NiAuIn4 in P4/mmm by HSEsol+SOC -> density of states N(E) averaged over approximately E_F ± 0.2 eV 0.294 states/eV per atom
WAu5 in Cmmm by DFT (LDA) -> density of states N(E) averaged over approximately E_F ± 0.2 eV 0.832 states/eV per atom
Ta2ZrTiN4 in Cmmm, in the unit cell of Hf2ZrTiN4 by vdW-DF-C09 (remark: doubtful: the k-mesh, or the interpolation on it, may be too coarse) -> density of states N(E) averaged over approximately E_F ± 0.2 eV 0.406 states/eV per atom
Fe6ZnGe in P4/mmm by OFR2 -> density of states N(E) averaged over approximately E_F ± 0.2 eV 0.435 states/eV per atom, spin polarisation in the vicinity of the Fermi level -44.25 %, largest local magnetic moment (spin contribution) 2.511 μ_B